Within r2SCAN meta-GGA, a dilute V solute on Hf's site in Hf5C4N in Immm (remark: with a chemical potential of -2.23 eV for the replaced atom) is found to have a ΔH$_{sol}$ (elemental solute reference) of -0.20 eV.